DFT results

Crystal; Symmetry; Method; E_f [eV/atom]
HgPb3Sn2Te6; #38; DFT (PBEsol); -0.3